Simulation summary

Ag2GeTe3 (No. 36) was studied in DFT-LDA (remark: doubtful: it includes the strain energy of another functional's geometry), where its enthalpy of formation equals 0.05 eV per atom.

Within rev-vdW-DF2, AlMo2Ti (No. 40) (remark: doubtful: it includes the strain energy of another functional's geometry) is found to have an enthalpy of formation of -0.25 eV per atom.

Within DFT-LDA, HgSTe3Zn3 (No. 156) is found to have an enthalpy of formation of -0.28 eV per atom.

Within OFR2, Mg2Pd3Sb (No. 164) is found to have an enthalpy of formation of -0.61 eV per atom.

LiNbO8Ta2 (No. 8) was studied in SCAN+rVV10, where its enthalpy of formation equals -2.96 eV per atom.

Within MS-B86bl, Ir2O6Sr (No. 162) is found to have an enthalpy of formation of -1.09 eV per atom.

AuNi2W (No. 119) was studied in r2SCAN+rVV10, where its enthalpy of formation equals 0.23 eV per atom.

Within optB88-vdW, C3HfMoTi (No. 156) is found to have an enthalpy of formation of -0.20 eV per atom.

NbCd2Ag (P4/mmm) was studied in r2SCAN+SOC, where its enthalpy of formation equals 0.05 eV per atom.

Within SCAN, magnesium molybdate (MgMoO4) (No. 63) is found to have an enthalpy of formation of -2.54 eV per atom. Experiment gives MgMoO4 (C2/m) a formation enthalpy of -329.9 kcal/mol (298 K).

As2Pd2Sr (No. 139) was studied in GGA-PBEsol, where its enthalpy of formation equals -0.79 eV per atom.

Within DFT-LDA, In2Ga2TeSeS2 (Cm) is found to have an enthalpy of formation of -0.50 eV per atom.

Ni2GeO6 (C2/m) was studied in GGA-PBEsol (remark: doubtful: it includes the strain energy of another functional's geometry), where its enthalpy of formation equals -1.02 eV per atom.

Within rev-vdW-DF2, MoRu3Si2 (No. 123) (remark: doubtful: it includes the strain energy of another functional's geometry) is found to have an enthalpy of formation of -0.41 eV per atom.

Within optPBE-vdW, BaRhSbO6 (P312) is found to have an enthalpy of formation of -1.71 eV per atom.

TiZr (Pmma) was studied in HSE06 hybrid DFT (remark: doubtful: it includes the strain energy of another functional's geometry), where its enthalpy of formation equals 0.06 eV per atom.